HSEsol run on BeIn15As15Se (Cm, #8) finished: mass density = 5.61 g/cc, energy relative to competing phases = 125 meV atom⁻¹